PbCdSSe (R3m) was studied in SevenNet-0 (machine-learned potential), where its heat of formation equals -0.48 eV/atom.

Within GGA-PBEsol, CrGeTe₂ (Pnnm) is found to have a heat of formation of 0.05 eV/atom.

Within GGA-PBE, Hf4ZnSi (I422) is found to have a heat of formation of -0.41 eV/atom.

Th2S3-type titanium(III) oxide was studied in GGA-PBE, where its heat of formation equals -2.89 eV/atom. As measured, Ti2O3 (trigonal, R-3c) has a formation enthalpy of -1521 kJ/mol (298 K).

Ni₈Al₄BiSb₃ (Cm) was studied in DFT-LDA, where its heat of formation equals -0.33 eV/atom.

WMoN (I-4m2) was studied in GGA-PBEsol, where its heat of formation equals -0.34 eV/atom.

Within GGA-PBE, SrPbZrTiO6 (Pmm2) is found to have a heat of formation of -2.77 eV/atom.

Within LAK, Ta₂Nb₂AsP₃ (Cm) (remark: doubtful: it includes the strain energy of another functional's geometry) is found to have a heat of formation of -0.89 eV/atom.

Hf₂ZrTiN₄Br₄ (Fmm2) was studied in r²SCAN+D3(BJ), where its heat of formation equals -1.97 eV/atom.

RhCo (P6̄m2) was studied in GGA-PBE (remark: doubtful: it includes the strain energy of another functional's geometry), where its heat of formation equals 0.06 eV/atom.

In₆As₅Sb (Cm) was studied in GGA-PBEsol, where its heat of formation equals -0.18 eV/atom.

Zn₃F₂Br₄ (I4/mmm) was studied in r²SCAN (remark: doubtful: it includes the strain energy of another functional's geometry), where its heat of formation equals -1.44 eV/atom.

Within r²SCAN, wurtzite magnesium selenide (P6₃mc) (remark: doubtful: it includes the strain energy of another functional's geometry) is found to have a heat of formation of -1.48 eV/atom. Measurements on MgSe (phase not stated) find a formation enthalpy of -272.9 kJ/mol.

Within PET-OMat-S (machine-learned potential), Li₂Sb₂Se₃S (Pm) is found to have a heat of formation of -0.62 eV/atom.

Within GGA-PBEsol, CsZrBr₃ (P6₃/mmc) is found to have a heat of formation of -1.58 eV/atom.

W₃MoTe₈ (Pm) was studied in GGA-PBEsol (remark: doubtful: it includes the strain energy of another functional's geometry), where its heat of formation equals -0.16 eV/atom.

Within SCAN, SrCaSi₄ (P2/c) (remark: doubtful: it includes the strain energy of another functional's geometry) is found to have a heat of formation of -0.36 eV/atom.

A nanosheet of Hf₃ZrN₄Cl₄ (Cm) (1 layer) was studied in optB88-vdW (remark: doubtful: it includes the strain energy of another functional's geometry), where its heat of formation equals -2.18 eV/atom.

SnGeS₄ (P2/m) was studied in PET-OMat-S+D3(BJ) (machine-learned potential), where its heat of formation equals -0.43 eV/atom.

Within r²SCAN+rVV10, Hf₂GeN₂O₃ (Cmc2₁) is found to have a heat of formation of -2.24 eV/atom.

A sheet of AgInI4 (P2/m) (1 layer) was studied in PBE+D3, where its heat of formation equals -0.66 eV/atom.

Nb3Mo3C5N (P31m) was studied in GGA-PBEsol, where its heat of formation equals -0.26 eV/atom.

Mn₂NbVO₇ (Cm) was studied in GGA-PBEsol, where its heat of formation equals -2.14 eV/atom.

K₂BrI (P4/mmm) was studied in GGA-PBE, where its heat of formation equals -1.65 eV/atom.

Ba₂Ge (Pnma) was studied in PET-MAD-S 1.6 (machine-learned potential), where its heat of formation equals -0.68 eV/atom.

Within GGA-PBE, Li6Sb2SeS5 (P1) is found to have a heat of formation of -0.95 eV/atom.

Within PBE+D3, Ge₅SiN₈ (I4̄) (remark: doubtful: it includes the strain energy of another functional's geometry) is found to have a heat of formation of -0.14 eV/atom.

CrTaO4 (I41md) was studied in GGA-PBEsol, where its heat of formation equals -2.54 eV/atom.

SnGeSi₂O₈ (P1) was studied in GGA-PBE, where its heat of formation equals -2.08 eV/atom.

Within GGA-PBEsol, Y₂Sc₃Al₃N₈ (Pmm2) (remark: doubtful: it includes the strain energy of another functional's geometry) is found to have a heat of formation of -1.56 eV/atom.

Li2AlGaTe4 (I-4) was studied in PET-OMat-S (machine-learned potential), where its heat of formation equals -0.68 eV/atom.

L12 Ni3Fe (Pm-3m) was studied in GGA-PBEsol, where its heat of formation equals -0.09 eV/atom.